calcioaravaipaite (Ca₂PbAlF₉) (temperature: 300 K) was studied in r²SCAN+rVV10, where its lattice thermal conductivity along the a axis equals 1.6 W/m-K, its b-direction phonon thermal conductivity kph equals 1.6 W/m-K and its phonon thermal conductivity parallel to c equals 1.1 W/m-K.
Within r2SCAN, Mn₂SiSe₄ olivine (temperature: 600 K) is found to have a lattice thermal conductivity along the a axis of 0.77 W/m-K, a b-direction phonon thermal conductivity kph of 0.95 W/m-K and a phonon thermal conductivity parallel to c of 1.4 W/m-K.
Within r2SCAN, Nd₃Si₂O₈Cl [C2/c, monoclinic] (temperature: 300 K) is found to have a lattice component of thermal conductivity (κl) of 1.8 W/m-K, a kL (no isotope scattering) of 1.8 W/m-K, a lattice thermal conductivity of a polycrystal with 100 nm grains of 1.5 W/m-K, a phonon thermal diffusivity of 0.82 mm²/s, a constant-volume heat capacity of 2.15 MJ/(m³ K) and a heat-capacity-weighted mean anharmonic linewidth relative to frequency (%) of 3.4.
alpha-NiMoO4 [C2/m] (at 300 K) was studied in r²SCAN+U, where its lattice thermal conductivity along the a axis equals 5.2 W/m-K, its b-direction phonon thermal conductivity kph equals 4.3 W/m-K and its phonon thermal conductivity parallel to c equals 5.6 W/m-K.
Within r²SCAN+U, SrCrVO5 [C2/c] (at 300 K) is found to have a lattice component of thermal conductivity (κl) of 4.3 W/m-K, a kL (no isotope scattering) of 4.3 W/m-K, a lattice thermal conductivity of a polycrystal with 100 nm grains of 3.4 W/m-K, a phonon thermal diffusivity of 1.8 mm²/s, a constant-volume heat capacity of 2.42 MJ/(m³ K) and a heat-capacity-weighted mean anharmonic linewidth relative to frequency (%) of 2.1.
Within r²SCAN+rVV10, ZnInGaSe₃S [P1, triclinic] (temperature: 600 K) is found to have a lattice thermal conductivity along the a axis of 2.7 W/m-K, a b-direction phonon thermal conductivity kph of 2.8 W/m-K and a phonon thermal conductivity parallel to c of 3.6 W/m-K.
SrCaZnSbP [Cmc2₁, orthorhombic] (temperature: 300 K) was studied in r²SCAN+rVV10, where its lattice thermal conductivity along the a axis equals 2.8 W/m-K, its b-direction phonon thermal conductivity kph equals 1.2 W/m-K and its phonon thermal conductivity parallel to c equals 1.5 W/m-K.
Zr₂Te [Pnma, orthorhombic] (temperature: 600 K) was studied in r2SCAN (remark: metallic, and in good metals electrons carry most of the heat; the lattice part leaves out scattering by electrons, so may be too high), where its lattice component of thermal conductivity (κl) equals 2.2 W/m-K, its kL (no isotope scattering) equals 2.2 W/m-K, its lattice thermal conductivity of a polycrystal with 100 nm grains equals 1.7 W/m-K, its phonon thermal diffusivity equals 1.2 mm²/s, its constant-volume heat capacity equals 1.78 MJ/(m³ K) and its heat-capacity-weighted mean anharmonic linewidth relative to frequency (%) equals 1.3.
LiInGeO4 [Pnma] (at 300 K) was studied in r2SCAN, where its lattice component of thermal conductivity (κl) equals 3.2 W/m-K, its kL (no isotope scattering) equals 3.2 W/m-K, its lattice thermal conductivity of a polycrystal with 100 nm grains equals 2.4 W/m-K, its phonon thermal diffusivity equals 1.2 mm²/s, its constant-volume heat capacity equals 2.68 MJ/(m³ K) and its heat-capacity-weighted mean anharmonic linewidth relative to frequency (%) equals 6.0.
K₂Hf₃OF₁₂ [R3̄m, rhombohedral] (temperature: 600 K) was studied in r2SCAN, where its lattice thermal conductivity along the a axis equals 1.3 W/m-K, its b-direction phonon thermal conductivity kph equals 1.3 W/m-K and its phonon thermal conductivity parallel to c equals 0.65 W/m-K.
KYCu₂O₄ [P4/mmm, tetragonal] (temperature: 300 K) was studied in r2SCAN, where its lattice component of thermal conductivity (κl) equals 9.1 W/m-K, its kL (no isotope scattering) equals 9.2 W/m-K, its lattice thermal conductivity of a polycrystal with 100 nm grains equals 6.2 W/m-K, its phonon thermal diffusivity equals 3.4 mm²/s, its constant-volume heat capacity equals 2.67 MJ/(m³ K) and its heat-capacity-weighted mean anharmonic linewidth relative to frequency (%) equals 2.5.
ZnIn₂SnO₆ [R3, rhombohedral] (temperature: 300 K) was studied in r2SCAN, where its lattice component of thermal conductivity (κl) equals 7.0 W/m-K, its kL (no isotope scattering) equals 7.0 W/m-K, its lattice thermal conductivity of a polycrystal with 100 nm grains equals 4.2 W/m-K, its phonon thermal diffusivity equals 2.6 mm²/s, its constant-volume heat capacity equals 2.71 MJ/(m³ K) and its heat-capacity-weighted mean anharmonic linewidth relative to frequency (%) equals 2.1.